First-principles data

[MACE-MPA-0 (machine-learned potential)] Hg1 P4 Te1 Tl4 (R3m, no. 160): enthalpy of formation = 0.15 eV per atom